Formula	System	Method	Remark	Formation energy with Fermi level in mid gap [eV]	Most stable charge with Fermi level in mid gap [e]
hexagonal InN	vanadium substitutional on In, each chemical potential set to the energy per atom of the pure element	r²SCAN with HSE06 band edges	an unsure finite-size correction; not checked against measurements	-3.92	2